First-principles data

crystal; symmetry; case; method; remark; result
alpha-quartz SiO2; -; Al_Si-N_O complex, charge 0, spin 1, about C1 symmetry, nucleus: O with 2 Si at 1.59 to 1.62 Å, 2.68 Å from the atom with the most spin; r2SCAN on HSE06 geometries; in a test radical the isotropic part was over 25% off the all-electron value; "Fermi contact hyperfine coupling a_iso of ¹⁷O -1.43 MHz; A_dip(¹⁷O) (A∥ = A_iso + 2A_dip) -3.48 MHz"
polar orthorhombic HfO2; Pca2_1; C_O, charge +1, spin 1/2, on the O site with 4 Hf at a mean 2.18 Å, about C1 symmetry, nucleus: O with 1 C at 1.44 Å and 4 Hf at 2.13 to 2.74 Å, 1.44 Å from the atom with the most spin; HSE; the electron may be partly the host's own; "Fermi contact hyperfine coupling a_iso of ¹⁷O -11.9 MHz; A_dip(¹⁷O) (A∥ = A_iso + 2A_dip) -18.2 MHz; electric quadrupole interaction constant eQV_zz/h of O-17 -7.97 MHz; EFG asymmetry (V_xx − V_yy)/V_zz 0.13; N↑ − N↓ in the atom's Voronoi cell 0.101 electrons; s-projected spin magnetization within the atom's PAW sphere 0.002 electrons"